[Pt(C₂H₃N₃)(H₂O)₃]²⁺ in aqueous solution, square planar, singlet, ligand bound by 1 ring N, protonated at ring N; ligand, in any protonation state: 1,2,4-triazole / ωB97M-V/SMD//B3LYP-D4 with no outer waters / WBI between Pt and the donor N atom in the ligand ring: 0.52 / smallest Pt–O(water) Wiberg bond index (WBI): 0.31 / highest Wiberg bond index (WBI) between Pt and a coordinated water molecule: 0.38